First-principles data

formula & symmetry & method & electron effective mass [m0] \\
\hline
Na3LiSr2Se4 & Cm & hybrid DFT (HSE06) & 0.24 \\
OS$_2$Y$_2$ & Ibam, No. 72 & mBEEF & 0.45 \\
B$_2$H$_6$Ra & R3m, No. 160 & DFT-PBEsol & 0.92 \\
MgSe$_3$Ti & R$\bar{3}$, No. 148 & GLLB-SC & 1.12 \\